First-principles data

one-shot HSE06 on r2SCAN+rVV10 orbitals and geometries run on a free-standing (111) film of 5 cation layers cut from monoclinic (P21/c) Hf0.5Zr0.5O2, Hf and Zr in alternate planes, at -3% biaxial strain, bare (remark: not checked against measurements) finished: surface energy (mean of both faces, relative to the equally strained crystal) = 1.16 J/m2, E_rel (ref. bulk m-phase, P21/c, at zero strain) = 411.6 meV per cation, E_bulk(parent crystal, same strain) − E_bulk(monoclinic P21/c, unstrained) = 76.8 meV per cation
one-shot HSE06 on r2SCAN+rVV10 orbitals and geometries run on free-standing ZrO2 slab (parent phase: tetragonal P42/nmc, orientation: (112), cation layers: 5), clean slab with symmetry constraints, indexed to a 3.6 × 3.6 × 5.2 Å bulk cell (remark: not checked against measurements; keeps its phase only while its symmetry is held) finished: surface energy (mean of both faces) = 1.65 J/m2, energy with respect to the bulk monoclinic (P21/c) phase = 859.2 meV per cation
HSE06 on r2SCAN+rVV10 geometries run on isolated slab with 4 metal-atom layers built from bulk ferroelectric Pca21 HfO2 in the (001) orientation, 2 adsorbed H2O per face in a 26 Å² cell, negative face given 1 H⁺ taken from the positive face, polar direction c (remark: not checked against measurements) finished: surface energy (mean of both faces, relative to the crystal and free H2O at 0 K) = -0.10 J/m2, total energy referenced to the bulk monoclinic (P21/c) crystal and isolated H2O molecules at T = 0 K = 30.4 meV per cation, parent-crystal ΔE vs. bulk monoclinic (P21/c) = 72.4 meV per cation
DFT-PBEsol run on Ru (elemental ruthenium) (P63/mmc), (30-32)-oriented surface, vicinal surface without reconstruction, (10-11) terraces ending in two closely spaced planes, edge termination most favoured by PBEsol, whose most undercoordinated atom is 8-coordinate Ru (remark: not checked against measurements) finished: surface energy = 3.45 J/m2